Calculated properties

Formula	Space group	Functional	⟨mh*⟩ parallel to the layers (r²SCAN) [m0]
Ge2S3SeSn2	Pm, monoclinic	r²SCAN	0.30
BrGeSi	P-3m1, trigonal	r²SCAN	0.37